{"compound": "V2Ru2Ga", "space_group": "Cmcm", "system": "(010) surface, 10.6 Å film", "method": "HISS", "mean density of states in a window of roughly ±0.2 eV centred on EF [states/eV per atom]": 0.577}
{"compound": "Sc₂TiVO₆", "space_group": "R3, #146", "method": "HLE16", "remark": "not the ground state", "maximum atom-resolved spin moment [μ_B]": 2.654}